DFT results

[PBEsol] Fe₂SrOSe₂ (Pmmn), Ca at the Sr position, substitution level 1/4 (remark: not the ground state; doubtful: the moment doesn't fit the electron count, so bands are partly filled on this k-mesh): total spin moment per cell = 26.28 μ_B, maximum atom-resolved spin moment = 2.774 μ_B
[PBEsol] AlHfNbO6 (P42nm), (100) surface, 9.3 Å film: ionization potential (IP) = 7.64 eV
[HSE06] VO2 (I4/m), (101) surface, 8.1 Å film: magnetization M = 0.33 μB per atom
[r²SCAN] ordered In₀.₈₇₅Ga₀.₁₂₅Se, atomically thin sheet (remark: doubtful): ionization potential (IP) = 6.16 eV
[LDA] gamma-Ta₂Ba₄O₉ (P6₃/m), Na at the Ba position (site 2 of 3), substitution level 1/8 (remark: doubtful: it includes the strain energy of another functional's geometry): substitutional energy = 3.79 eV
[r²SCAN] Al₆Pd₄Nb₅Hf (Amm2): electronic density of states near the Fermi level (within about 0.4 eV) = 0.534 states/eV per atom, mixing enthalpy with respect to P-62m Hf₃Pd₂Al₃ and P-62m Nb₃Pd₂Al₃ = 5.587 meV/atom
[HSE06] ordered GaP₀.₅As₀.₅ (Pm): computed widest DOS gap near the Fermi level EF = 1.931 eV, computed electronic gap between occupied and empty levels = 1.931 eV [expt.: GaP0.5As0.5 (alloy, F-43m): band gap 2.05 eV]
[HSE06] (11-20)-oriented BiIn₅Ag₂Ni₂ surface (P3m1), slab thickness = 6.8 Å: computed energy band gap = 0.00 eV
[r²SCAN] TaFe (Pm-3m), neutral Ta vacancy, 32-atom cell: electronic density of states near the Fermi level (within about 0.4 eV) = 0.734 states/eV per atom, spin polarisation near the Fermi level = 30.49 %, total spin moment per cell = 12.31 μ_B, maximum atom-resolved spin moment = 1.541 μ_B
[vdW-DF2] In5Ga2AsSb6 (Cm), Al substituting for Ga (next to 1 As and 3 Sb), 1 in 6 (remark: doubtful: it includes the strain energy of another functional's geometry): substitutional energy = -0.43 eV
[BEEF-vdW] Ti2Ta5 (I4/mmm), (100) surface, 8.2 Å film (remark: doubtful: it includes the strain energy of another functional's geometry): specific surface energy = 2.32 J m⁻²
[r²SCAN] (11-20)-oriented ScS surface (P6₃/mmc), slab thickness = 5.4 Å: specific surface energy = 1.17 J m⁻²